DFT results

Q: What does r²SCAN0 give for PdAg₂O₂ (Immm) (on the r2SCAN structure)?
A: The calculated least direct gap is 3.25 eV.